WSnTe4 in P-6m2 by vdW-DF-cx → E_f 0.04 eV/atom
monoclinic PbGa2O4 in Cc by DFT-LDA (remark: doubtful: it includes the strain energy of another functional's geometry) → E_f -1.83 eV/atom
trigonal ordered Si0.0625Ge0.9375 in P3m1 by PBE+D3 (remark: doubtful: it includes the strain energy of another functional's geometry) → E_f 0.03 eV/atom
tetragonal BaPbZr2O6 in P4/mmm by GGA-PBEsol → E_f -2.93 eV/atom
monoclinic Na4GeCS6 in Cm by PBE+D3(BJ) (remark: doubtful: it includes the strain energy of another functional's geometry) → E_f -0.70 eV/atom
orthorhombic WS2 in Pnma by GGA-PBEsol → E_f -0.37 eV/atom [measured: WS2 (hexagonal, P63/mmc): formation enthalpy = -259.4 kJ/mol (298 K)]
monoclinic ordered GaSe0.5S0.5 in Cm by PBE+D3(BJ) → E_f -0.64 eV/atom
orthorhombic HfVO4 in Cmmm by GGA-PBE → E_f -2.87 eV/atom